{"formula": "Nb2WSi3C6", "sg": "P3m1", "case": "+2% uniaxial strain along [1-100]", "xc": "HSE06", "calculated bandgap [eV]": 0.0}
{"formula": "Ca3ZrTi2O9", "sg": "P-3m1, No. 164", "xc": "r2SCAN", "CBM effective mass [m₀]": 0.66}
{"formula": "SiO2", "sg": "P212121, No. 19", "case": "under biaxial strain of +2% in the (010) plane", "xc": "PBEsol", "CBM effective mass [m₀]": 0.55, "experimental value": "SiO2 (amorphous): electron mass = 0.5 m_e (film, tunnelling effective mass, thermally grown thin oxide, Fowler-Nordheim tunnelling)"}
{"formula": "ordered MnSi0.5Ge0.5", "sg": "P21, No. 4", "case": "under biaxial strain of +1.6% in the (001) plane", "xc": "AM05", "electronic density of states near the Fermi level (within about 0.2 eV) [states/eV per atom]": 0.808, "spin polarization around the Fermi energy [%]": -27.01, "maximum atom-resolved spin moment [Bohr magnetons]": 1.168}
{"formula": "Sc2AsTe", "sg": "R-3m, No. 166", "case": "[11-20] axis strained uniaxially by +3%", "xc": "CHGNet 0.3.0 (machine-learned potential)", "energy difference ΔE with respect to the unstrained lattice [meV per atom]": 2.183, "axial stress under uniaxial loading (tensile positive) [GPa]": 0.967}
{"formula": "MgMoN2", "sg": "R-3m", "case": "on the lattice of MgTiN2", "xc": "PBEsol", "electronic density of states near the Fermi level (within about 0.2 eV) [states/eV per atom]": 0.331, "⟨vF⟩ [10⁵ m/s]": 3.927, "G_Hill [GPa]": 154.8, "E_Hill [GPa]": 384.9, "C11 [GPa]": 458.9, "C12 [GPa]": 108.9}
{"formula": "Y4Sc3GaO12", "sg": "P-1, No. 2", "xc": "r2SCAN", "volumetric mass density [g cm⁻³]": 5.206, "average nearest-neighbour interatomic distance [angstrom]": 2.086, "lattice parameter along the a axis [angstrom]": 5.382, "b [angstrom]": 5.681, "lattice parameter c [angstrom]": 7.848, "Sc-site bond length averaged over the 6 nearest neighbours [angstrom]": 2.099}
{"formula": "Nb2Mg", "sg": "I4/mmm", "xc": "PET-OMAD-S (machine-learned potential)", "G_Hill [GPa]": 30.11, "E_Hill [GPa]": 81.04, "C11 [GPa]": 134.2, "C12 [GPa]": 118.0, "C13 [GPa]": 53.32, "C33 [GPa]": 105.2}
{"formula": "COS", "sg": "R3m", "case": "+2% biaxial strain in the (10-10) plane, other dimensions held", "xc": "TASK", "remark": "doubtful", "CBM effective mass [m₀]": 3.69}
{"formula": "Mn2Cl2BrI", "sg": "Cm", "case": "spins parallel", "xc": "r2SCAN+rVV10", "calculated bandgap [eV]": 1.7}
{"formula": "Hf6ZnBi2", "sg": "P-62m, No. 189", "xc": "LDA", "remark": "doubtful: it includes the strain energy of another functional's geometry", "ΔHf [eV per atom]": -0.2}
{"formula": "Ru2Cu3PtAl6", "sg": "P4/mmm, No. 123", "xc": "HSE06", "calculated bandgap [eV]": 0.0}
{"formula": "ZrSeTe", "sg": "P3m1", "xc": "LDA", "electronic density of states near the Fermi level (within about 0.2 eV) [states/eV per atom]": 0.240}
{"formula": "C14H8Se2", "sg": "Pbca, No. 61", "case": "at 2 GPa", "xc": "HISS", "CBM effective mass [m₀]": 1.53}
{"formula": "SrHOBr", "sg": "P63mc", "case": "on the lattice of SrHOCl", "xc": "PBEsol", "remark": "doubtful", "harmonic average of the effective mass of holes over crystal directions [m₀]": 1.320}
{"formula": "Ti2CoCu", "sg": "P4/mmm", "xc": "r2SCAN", "remark": "doubtful", "calculated bandgap [eV]": 0.0}
{"formula": "CuZnScSe3", "sg": "Cm, No. 8", "xc": "MACE-MPA-0 (machine-learned potential)", "ΔHf [eV per atom]": -0.8}
{"formula": "wurtzite MnS", "case": "up-up-down-down magnetic structure", "xc": "rev-vdW-DF2", "calculated bandgap [eV]": 0.2}
{"formula": "WCo3Si5", "sg": "I-4m2, No. 119", "xc": "HSE06", "calculated bandgap [eV]": 0.0}
{"formula": "AuAgS4", "sg": "P2/c, No. 13", "case": "under biaxial strain of +1% in the (001) plane", "xc": "MGGAC", "calculated direct band gap [eV]": 1.281}
{"formula": "ZnInAsSe", "sg": "R3m, No. 160", "xc": "r2SCAN", "median optical transition energy E_med [eV]": 4.451}
{"formula": "NiMoSb2", "sg": "P63/mmc", "xc": "PBEsol", "lowest zone-center optical phonon frequency (negative if imaginary) [cm-1]": 91.32}
{"formula": "KRuO3", "sg": "P21/c", "case": "-0.5% biaxial strain in the (001) plane", "xc": "B1WC", "calculated bandgap [eV]": 2.0}
{"formula": "VPd4Au3", "sg": "Fmmm, No. 69", "case": "under biaxial strain of -3% in the (001) plane", "xc": "PBEsol", "electronic density of states near the Fermi level (within about 0.4 eV) [states/eV per atom]": 0.778, "maximum atom-resolved spin moment [Bohr magnetons]": 1.280, "avg. in-plane stress (+ = tension) [GPa]": -6.723}